Simulation summary

According to DFT-PBEsol, monoclinic Pt₃PdGe₄ (space group Pm, no. 6) has an average distance d_avg from Ge to the 8 nearest atoms of 2.684 Å.